Task: estimate the r²SCAN result for the Si_As defect (site 2 of 2) in In7As4Sb3 (space group R3, rhombohedral) (1 in 8).
Answer: substitutional energy 1.64 eV

Q: What does PET-OMat-S (machine-learned potential) give for the Zr_Nb defect in intermetallic SrNbIr (space group P4/nmm, tetragonal) (1 in 8)?
A: The substitutional energy is -0.60 eV.

Task: estimate the r²SCAN result for the Sn_Al defect in Ga2AlAsSe3 (space group Cm, monoclinic) (1 in 6) (remark: doubtful).
Answer: substitutional energy 2.30 eV

Q: What does rVV10 give for the Ta_Hf defect (next to 2 S, 1 Se and 3 Te) in Hf3S2SeTe3 (space group Cm, monoclinic) (1 in 9)?
A: The substitutional energy is 1.92 eV.

Task: estimate the vdW-DF3-opt2 result for Bi substituting for Zr in a sheet of ZrNbSe4 (1 in 6) (remark: doubtful: it includes the strain energy of another functional's geometry).
Answer: substitutional energy 3.89 eV

Task: estimate the optB86b-vdW result for the Ga_Si defect (site 2 of 2) in palladium silicide (Pd2Si) (space group P31m, trigonal) (1 in 9) (remark: doubtful: it includes the strain energy of another functional's geometry).
Answer: substitutional energy 0.05 eV

Task: estimate the PET-MAD-S 1.6 (machine-learned potential) result for the Pb_Nb defect in niobium monosulfide (NbS) (space group P-3m1, trigonal) (1 in 18).
Answer: substitutional energy 3.06 eV

Q: What does r2SCAN+SOC give for the Ag_In defect in intermetallic ScPtIn2 (space group Cmcm, orthorhombic) (1 in 16) (remark: doubtful: it includes the strain energy of another functional's geometry)?
A: The substitutional energy is 0.67 eV.

Task: estimate the PET-OMAD-S (machine-learned potential) result for the Zr_W defect (site 2 of 3) in W3MoCrN5 (tungsten molybdenum chromium nitride) (space group P3m1, trigonal) (1 in 12).
Answer: substitutional energy -3.49 eV

Q: What does r²SCAN give for potassium at the rubidium position in Rb₂Pt₃Se₄ (space group Fmmm, orthorhombic) (1 of 8 replaced)?
A: The substitutional energy is 0.15 eV.

Task: estimate the r²SCAN result for the Hg_Al defect (site 5 of 5) in intermetallic Ni2Al9 (space group P2_1/c, monoclinic) (1 in 36).
Answer: substitutional energy 0.91 eV

Task: estimate the r2SCAN+SOC result for the Hf_Sc defect in scandium digermanide (ScGe2) (space group C2/c, monoclinic) (1 in 10) (remark: doubtful: it includes the strain energy of another functional's geometry).
Answer: substitutional energy 0.16 eV

Task: estimate the AM05 result for the Ni_Co defect in intermetallic MgLaCoAl2 (space group P4/mmm, tetragonal) (1 in 8) (remark: doubtful: it includes the strain energy of another functional's geometry).
Answer: substitutional energy 0.00 eV

Task: estimate the HSE result for the Sr_Lu defect in Ba2LuWO6 (barium lutetium tungsten oxide) (space group Fm-3m, cubic) (1 in 4).
Answer: substitutional energy 1.46 eV

Q: What does r2SCAN+D3(BJ) give for the Rh_Bi defect in Bi2Si3O9 (space group P6_3/m, hexagonal) (1 in 4)?
A: The substitutional energy is 3.84 eV.

Q: What does MACE-MPA-0 (machine-learned potential) give for the Ni_V defect in L12 VCo3 (1 in 8)?
A: The substitutional energy is 1.37 eV.

Q: What does SCAN+rVV10 give for the Si_Al defect in intermetallic NbNiAl2 (space group P4/mmm, tetragonal) (1 in 16) (remark: doubtful: it includes the strain energy of another functional's geometry)?
A: The substitutional energy is 0.35 eV.

Q: What does GGA-PBEsol give for the La_Ca defect in CaAgTaS4 (calcium silver tantalum sulfide) (space group Cmcm, orthorhombic) (1 in 4)?
A: The substitutional energy is 0.35 eV.

Q: What does TM give for the Mo_Ta defect in Mg2TaN3 (magnesium tantalum nitride) (space group C2/m, monoclinic) (1 in 6) (remark: doubtful: it includes the strain energy of another functional's geometry)?
A: The substitutional energy is 2.85 eV.

Q: What does SG4 give for the As_Ti defect in intermetallic Ti3Sn (space group Pm-3m, cubic) (1 in 24) (remark: doubtful: it includes the strain energy of another functional's geometry)?
A: The substitutional energy is -0.94 eV.

Task: estimate the r2SCAN-L result for the Re_Si defect in hexagonal pentatitanium trisilicide (1 in 12) (remark: doubtful: it includes the strain energy of another functional's geometry).
Answer: substitutional energy 2.18 eV

Q: What does r2SCAN+D4 give for the Cu_Ag defect in rhombohedral silver fulminate (AgNCO) (1 in 6) (remark: doubtful: it includes the strain energy of another functional's geometry)?
A: The substitutional energy is -0.26 eV.

Q: What does r2SCAN+rVV10 give for the Co_Pt defect (site 5 of 6) in Pt6Pd4Si5 (platinum palladium silicide) (space group C2, monoclinic) (1 in 12) (remark: doubtful: it includes the strain energy of another functional's geometry)?
A: The substitutional energy is 0.87 eV.

Q: What does r2SCAN+SOC give for the S_P defect (site 2 of 4) in InGa3P3As (space group Cm, monoclinic) (1 in 12) (remark: doubtful: it includes the strain energy of another functional's geometry)?
A: The substitutional energy is 0.63 eV.

Task: estimate the r2SCAN+rVV10 result for Ni substituting for Pt in A15 Mo3Pt (space group Pm-3n) (1 in 8).
Answer: substitutional energy 0.60 eV

Task: estimate the AM05 result for the Te_S defect in Ag2HgSiSSe3 (space group Cm, monoclinic) (1 in 4) (remark: doubtful: it includes the strain energy of another functional's geometry).
Answer: substitutional energy 0.54 eV

Q: What does LDA give for the P_N defect in LaIrSiN (space group P4/nmm, tetragonal) (1 in 8) (remark: doubtful: it includes the strain energy of another functional's geometry)?
A: The substitutional energy is 1.67 eV.

Task: estimate the GGA-PBEsol result for the Ti_Nb defect in intermetallic NbW3 (space group P4_2/mmc, tetragonal) (1 in 8).
Answer: substitutional energy -0.14 eV

Q: What does MACE-MPA-0 (machine-learned potential) give for the Hf_Zr defect in Zr2MoB6 (zirconium molybdenum boride) (space group P6/mmm, hexagonal) (1 in 12)?
A: The substitutional energy is -0.04 eV.

Task: estimate the GGA-PBEsol result for Se substituting for S (site 3 of 4) in Ca2GeS4 (space group P21) (1 in 16).
Answer: substitutional energy 0.32 eV

Q: What does PET-OMAD-S (machine-learned potential) give for the Al_Ge defect in YGe (yttrium germanide) (space group Pnma, orthorhombic) (1 in 16)?
A: The substitutional energy is 0.92 eV.

Task: estimate the LDA result for the Sb_Se defect in CdZn5SeTe5 (space group P3m1, trigonal) (1 in 4) (remark: doubtful: it includes the strain energy of another functional's geometry).
Answer: substitutional energy 2.01 eV